Within MACE-MPA-0 (machine-learned potential), Mg2Zr2Cd [I4/mmm] is found to have a bulk modulus of 62 GPa.

MgYScIn [F-43m] was studied in DFT-HSE06, where its bulk modulus equals 60 GPa.

Within DFT-PBEsol, CsRbZn2Bi2 [P-3m1] is found to have a bulk modulus of 23 GPa.

CdAlBiS [R3m] was studied in DFT-PBEsol, where its bulk modulus equals 48 GPa.

Ga3AlN2P2 [Cm] was studied in PET-OMat-S+D3(BJ) (machine-learned potential), where its bulk modulus equals 112 GPa.

Li2ZnSiTe4 [I-42m] was studied in DFT-PBEsol, where its bulk modulus equals 32 GPa.

Within PET-MAD-S 1.6 (machine-learned potential), Ca2CdTe3 [P-3m1] is found to have a bulk modulus of 44 GPa.

Within DFT-PBEsol, Sc2SbTe [P4/mmm] is found to have a bulk modulus of 72 GPa.